Computed values

PET-OMat-S+D3(BJ) (machine-learned potential) predicts that zinc-blende GaSb has a volume per atom of 28.8 Å3/atom.
LDA predicts that TeI2 in P42/mnm (at 0.5 GPa) has a volume per atom of 42.0 Å3/atom.
r²SCAN gives PbSi3CGe3 in R3m (at 1.5 GPa) a volume per atom of 19.7 Å3/atom.
GGA-PBE predicts that SnGeSTe in Cm (-3% uniaxial strain along [010]) has a volume per atom of 26.9 Å3/atom.
GGA-PBEsol predicts that cubic BiLi3 has a volume per atom of 18.3 Å3/atom.
GGA-PBEsol predicts that TiHf2N3 in P-3m1 has a volume per atom of 10.7 Å3/atom.
MACE-MPA-0+D3(BJ) (machine-learned potential) predicts that TiAl2SrO6 in R32 has a volume per atom of 10.1 Å3/atom.
r2SCAN+rVV10 gives ordered W0.75Mo0.25O2 in P-6m2 a volume per atom of 11.3 Å3/atom.